Computed values

When the (110) face of Fe₂La₂P₂N [C2/m] (d_slab = 3.5 Å) is calculated with DFT-PBEsol, the work function is 2.72 eV.
We ran PET-OMat-S (machine-learned potential) on CuCoTi₂ [Fm-3m] and found that its longitudinal speed of sound in a polycrystal is 5.310 km/s, its transverse speed of sound in a polycrystal is 2.128 km/s and its elastic Debye temperature is 299.6 K.
We ran SevenNet-l3i5 (machine-learned potential) on Ta2NbGa2 [P4/mbm] and found that its formation energy is -0.30 eV/atom.
When a Mg_Zn center in ZnAuGe [F-43m] (1-in-8 replacement) is calculated with DFT-PBEsol, the density of states within about 0.4 eV of the Fermi level is 0.279 states/eV per atom.